DFT results

compound	space group	functional	remark	harmonic mean of the directional hole effective masses [mₑ]
HfSiO4	P-6m2, #187	r2SCAN+rVV10	doubtful	2.109
Hf3ZrSe8	P-1	r2SCAN+rVV10	-	0.321
lithium bismuth oxide (LiBiO3)	R-3c, #167	PBE	doubtful	3.089
KLiTaNbO6	R3	PBE	doubtful	2.139